DFT results

1. HfC [Fm3̄m], vacancy-mediated Rh diffusion, substitutional on the C site, paired with V_C: DFT (r2SCAN) (remark: not checked against measurements) solute-vacancy binding energy (positive if they attract) 0.28 eV
2. ZrB2 [P6/mmm], Au migration by the vacancy mechanism, on Zr's site, paired with a vacancy of Zr: PBEsol on r2SCAN geometries (remark: not checked against measurements; may not be converged with the cell's size) solute-vacancy binding energy (positive if they attract) 0.53 eV
3. AlTi₂C [P6₃/mmc], vacancy-mediated Re diffusion, substitutional on the Al site, paired with V_Al: RPBE on r2SCAN geometries (remark: not checked against measurements) solute-vacancy binding energy (positive if they attract) 0.19 eV
4. MoP [P6̄m2], vacancy-mediated Ag diffusion, substitutional on the P site, paired with V_P: PBEsol on r2SCAN geometries (remark: not checked against measurements) solute-vacancy binding energy (positive if they attract) 0.04 eV
5. AlRh [Pm3̄m], vacancy-mediated Zr diffusion, substitutional on the Rh site, paired with V_Rh: RPBE on r2SCAN geometries (remark: not checked against measurements; may not be converged with the cell's size) solute-vacancy binding energy (positive if they attract) 0.28 eV
6. Ti2N [P42/mnm], Rh migration by the vacancy mechanism, on Ti's site, paired with a vacancy of Ti: RPBE on r2SCAN geometries (remark: not checked against measurements) solute-vacancy binding energy (positive if they attract) 0.52 eV
7. Nb₄N₃ [I4/mmm], vacancy-mediated Zr diffusion, substitutional on the Nb site, paired with V_Nb: PBEsol on r2SCAN geometries (remark: not checked against measurements) solute-vacancy binding energy (positive if they attract) 0.06 eV
8. ZrN [Fm3̄m], vacancy-mediated Sb diffusion, substitutional on the Zr site, paired with V_Zr: optB86b-vdW on r2SCAN geometries (remark: not checked against measurements) solute-vacancy binding energy (positive if they attract) 0.28 eV
9. CoSi₂ [Fm3̄m], vacancy-mediated K diffusion, substitutional on the Si site, paired with V_Si: DFT (r2SCAN) (remark: not checked against measurements; the host rearranges differently round the pair and the lone vacancy) solute-vacancy binding energy (positive if they attract) 4.06 eV
10. Al₃Ru₂ [I4/mmm], vacancy-mediated Cr diffusion, substitutional on the Ru site, paired with V_Ru: optB86b-vdW on r2SCAN geometries (remark: not checked against measurements) solute-vacancy binding energy (positive if they attract) 0.03 eV
11. PtAl2 [Fm-3m], La migration by the vacancy mechanism, on Al's site, paired with a vacancy of Al: PBEsol on r2SCAN geometries (remark: not checked against measurements; may not be converged with the cell's size; the host rearranges differently round the pair and the lone vacancy) solute-vacancy binding energy (positive if they attract) 1.63 eV
12. RuTi [Pm-3m], Re migration by the vacancy mechanism, on Ru's site, paired with a vacancy of Ru: optB86b-vdW on r2SCAN geometries (remark: not checked against measurements) solute-vacancy binding energy (positive if they attract) 0.00 eV
13. OsAl [Pm-3m], Cu migration by the vacancy mechanism, on Al's site, paired with a vacancy of Al: optB86b-vdW on r2SCAN geometries (remark: not checked against measurements; in the lowest pair an atom of Os has filled the Al vacancy and left its own site empty) solute-vacancy binding energy (positive if they attract) 0.22 eV
14. TaC [Fm-3m], Cd migration by the vacancy mechanism, on Ta's site, paired with a vacancy of Ta: optB86b-vdW on r2SCAN geometries (remark: not checked against measurements) solute-vacancy binding energy (positive if they attract) -0.05 eV
15. NbC [Fm3̄m], vacancy-mediated Os diffusion, substitutional on the C site, paired with V_C: optB86b-vdW on r2SCAN geometries (remark: not checked against measurements) solute-vacancy binding energy (positive if they attract) 0.02 eV
16. TiSi₂ [Cmcm], vacancy-mediated Os diffusion, on the Ti site, paired with a V_Ti, axes a < c < b: RPBE on r2SCAN geometries (remark: not checked against measurements) solute-vacancy binding energy (positive if they attract) 0.16 eV
17. AlTa₂C [P6₃/mmc], vacancy-mediated Ge diffusion, substitutional on the Al site, paired with V_Al: DFT (r2SCAN) (remark: not checked against measurements) solute-vacancy binding energy (positive if they attract) 0.28 eV
18. AlSc [Pm3̄m], vacancy-mediated vanadium diffusion, substitutional on the Sc site, paired with V_Sc: DFT (r2SCAN) (remark: not checked against measurements) solute-vacancy binding energy (positive if they attract) 0.16 eV
19. AlTiN₂ [I4₁/amd], vacancy-mediated Os diffusion, alloy with ordered site occupancy, diffusing atom at a N lattice site, forming a pair with a missing N atom: optB86b-vdW on r2SCAN geometries (remark: not checked against measurements) solute-vacancy binding energy (positive if they attract) 1.26 eV
20. Ni2Al3 [P-3m1], Re migration by the vacancy mechanism, on Ni's site, paired with a vacancy of Ni: PBEsol on r2SCAN geometries (remark: not checked against measurements) solute-vacancy binding energy (positive if they attract) 0.38 eV
21. RhSi [Pnma], Ti migration by the vacancy mechanism, on Rh's site, paired with a vacancy of Rh, axes b < a < c: optB86b-vdW on r2SCAN geometries (remark: not checked against measurements) solute-vacancy binding energy (positive if they attract) 0.29 eV
22. AlIr [Pm3̄m], vacancy-mediated Co diffusion, substitutional on the Al site, paired with V_Al: PBEsol on r2SCAN geometries (remark: not checked against measurements) solute-vacancy binding energy (positive if they attract) -0.17 eV
23. Ta₂N [P3̄1m], vacancy-mediated In diffusion, substitutional on the Ta site, paired with V_Ta: optB86b-vdW on r2SCAN geometries (remark: not checked against measurements) solute-vacancy binding energy (positive if they attract) 0.47 eV
24. Ni3Si [Pm-3m], V migration by the vacancy mechanism, on Ni's site, paired with a vacancy of Ni: optB86b-vdW on r2SCAN geometries (remark: not checked against measurements) solute-vacancy binding energy (positive if they attract) 0.05 eV
25. Al₃Ti [I4/mmm], vacancy-mediated Cr diffusion, begun from Cr on an Al site and an Al vacancy, lowest pair configuration with Cr relocated to an Ti site: DFT (r2SCAN) (remark: not checked against measurements; the host rearranges differently round the pair and the lone vacancy) solute-vacancy binding energy (positive if they attract) 0.37 eV
26. AlV₂C [P6₃/mmc], vacancy-mediated Sn diffusion, substitutional on the Al site, paired with V_Al: DFT (r2SCAN) (remark: not checked against measurements) solute-vacancy binding energy (positive if they attract) 0.38 eV
27. RuSi [Pm3̄m], vacancy-mediated Cr diffusion, substitutional on the Ru site, paired with V_Ru: PBEsol on r2SCAN geometries (remark: not checked against measurements; may not be converged with the cell's size) solute-vacancy binding energy (positive if they attract) -0.18 eV
28. NbN [P6̄m2], vacancy-mediated Pd diffusion, substitutional on the Nb site, paired with V_Nb: DFT (r2SCAN) (remark: not checked against measurements) solute-vacancy binding energy (positive if they attract) 0.19 eV
29. Ti2CN [I41/amd], Pd migration by the vacancy mechanism, an ordered alloy, on Ti's site, paired with a vacancy of Ti: DFT (r2SCAN) (remark: not checked against measurements) solute-vacancy binding energy (positive if they attract) 0.26 eV
30. VN [P6̄m2], vacancy-mediated Mn diffusion, substitutional on the N site, paired with V_N: PBEsol on r2SCAN geometries (remark: not checked against measurements) solute-vacancy binding energy (positive if they attract) 0.45 eV
31. Ti₅Si₃ [P6₃/mcm], vacancy-mediated Mg diffusion, substitutional on the Ti site, paired with V_Ti: PBEsol on r2SCAN geometries (remark: not checked against measurements; a structure wasn't relaxed in its final electronic state) solute-vacancy binding energy (positive if they attract) 0.19 eV
32. IrSi [Pnma], Ni migration by the vacancy mechanism, on Ir's site, paired with a vacancy of Ir, axes b < a < c: DFT (r2SCAN) (remark: not checked against measurements) solute-vacancy binding energy (positive if they attract) 0.03 eV